Simulation summary

compound & space group & method & K_0 [GPa] \\
\hline
W3P2N & R32, no. 155 & DFT-PBEsol & 284 \\